formula; case; method; remark; result
amorphous SiO2 surface with 4.1 OH nm⁻²; "etch step (*O)SiF3 + HCl(g) → *OH + SiClF3(g) (HCl breaking the last Si-O back bond; once the site has reacted with 2 HF), site with one Si atom initially bonded to three F (1.57, 1.57, 1.57 Å) and one O (1.59 Å), 1.45 nm² surface cell"; HSE06-D3(BJ)//r2SCAN+rVV10; "not checked against measurements; one patch of a glass that a learned potential made; one site of one small amorphous model; the surface is metastable, as it has a lower form"; "pre-reaction adsorption energy, negative for a bound state -0.59 eV; E_rxn, isolated reactants to isolated products 0.68 eV; ΔE (separated reactants → separated products, best site) 0.47 eV; energy of the adsorbed product state with respect to the separated reactants 0.30 eV"
Si(100)-(2×1), with one H on each dimer atom; etch step (*Si)2(*SiH)SiH + HCl(g) → (*Si)2(*SiH)SiCl + H2(g) (HCl replacing H), 1.18 nm² cell; ωB97M-V//r2SCAN+rVV10; not checked against measurements; "pre-reaction adsorption energy, negative for a bound state -0.19 eV; E_rxn, isolated reactants to isolated products -0.80 eV; energy of the adsorbed product state with respect to the separated reactants -0.86 eV; desorption energy (E_des) of the gas-phase product 0.06 eV"